crystal	space group	method	formation energy [eV/atom]
orthorhombic AlBNAs	Pmm2	PBEsol	-0.30